Simulation summary

r²SCAN+rVV10 predicts that a C atom (bonded to 2 F and 2 C; one of 4 alike) of intact adsorbed octafluorocyclobutane on clean C54 TiSi2(001) surface (coverage 0.64 per nm²) (remark: the thin slab distorts; the surface is metastable, as it has a lower form; at best metastable, as a reacted form is lower) has a shortest bond length C-F of 1.33 Å, a longest bond length C-F of 1.34 Å, a bond length C-C of 1.57 Å and a height above the adsorbate-free surface's top heavy atom of 3.9 Å.